* CuGa3As2Te2 (space group P-4m2), pair: Cu Ga: PET-MAD, in a cluster expansion on structures that the potential relaxed and DFT didn't critical temperature for disordering predicted by a machine-learned interatomic potential's cluster expansion 3390 K, anti-site defect concentration at T = 1000 K (MLIP-trained CE) 1.0 %, ordering energy from an MLIP-based cluster expansion 109 meV per atom